When As2Cl6O (Cm, no. 8) is calculated with r²SCAN+rVV10, the computed smallest direct band-gap energy E_g,dir is 2.90 eV.
As measured, MnBiO3 (perovskite) has a density of 8.43 g/cm³ (from unit-cell volume). We ran r²SCAN+U on MnBiO3 (R3, no. 146) and found that its density is 8.33 g/cm3, its E_compound − E_competing phases is 27 meV atom⁻¹ and its DOS at E_F is 0.04 per eV per atom.
When V2ScCsO7 (R3m, no. 160) is calculated with DFT-r2SCAN, the magnetic moment is 0.0 μ_B/atom.
When Rb2PoBr6 (Fm-3m) is calculated with r²SCAN+rVV10, the E_f is -1.3 eV atom⁻¹.
We ran DFT-r2SCAN on V2TiO4 (Cmmm, no. 65) and found that its magnetic moment is 0.0 μ_B/atom.
When BeCu2O3 (I-4m2, no. 119) (bands: r2scan) is calculated with DFT-r2SCAN, the frontier d bandwidth W_d is 1.46 eV, the maximum hopping amplitude t_max of the frontier d bands is 0.159 eV, the effective lattice dimensionality set by the strong intersite hopping amplitudes is 2 and the frontier d-level spread is 0.00 eV.
When Pb2RhLa (Cmcm, no. 63) is calculated with DFT-PBE, the density is 10.55 g/cm3, the E_compound − E_competing phases is 11 meV atom⁻¹, the cohesive energy per atom is 4.46 eV atom⁻¹ and the DOS at E_F is 0.45 per eV per atom.
We ran DFT-HSE06 on Ca2BCN (Cm, no. 8) and found that its computed smallest direct band-gap energy E_g,dir is 2.46 eV.